Computed values

At the r2SCAN+rVV10 level, Ac$_{2}$CdN$_{2}$Br$_{2}$ (No. 12) shows a V/N of 25.1 Å³ per atom. According to r2SCAN+U+rVV10, CsSrCrCl$_{6}$ (No. 149) has a V/N of 33.9 Å³ per atom. According to DFT-r2SCAN, MnRh$_{2}$Zn (No. 225) has a V/N of 13.5 Å³ per atom. At the DFT-r2SCAN level, Sr$_{7}$Pd$_{2}$Ag$_{2}$ (No. 44) shows a V/N of 34.8 Å³ per atom. At the r2SCAN+rVV10 level, La4AsSe3 (I4/mmm) shows a V/N of 28.4 Å³ per atom. At the DFT-r2SCAN level, ThScCBi (No. 129) shows a V/N of 24.2 Å³ per atom. According to DFT-r2SCAN, Pu$_{3}$MgAu$_{4}$ (No. 47) has a V/N of 22.2 Å³ per atom. According to r2SCAN+rVV10, TlPbAsF6 (P3) has a V/N of 16.0 Å³ per atom. According to r2SCAN+rVV10, Zn₂AuTe₃ (Cc, #9) has a V/N of 28.5 Å³ per atom. According to DFT-r2SCAN, KEu(SeO4)2 (P-1) has a V/N of 14.8 Å³ per atom. According to r2SCAN+rVV10, LiEuPSe$_{4}$ (No. 40) has a V/N of 25.1 Å³ per atom. According to r2SCAN+rVV10, Fr2KTbI6 (Fm-3m) has a V/N of 49.3 Å³ per atom.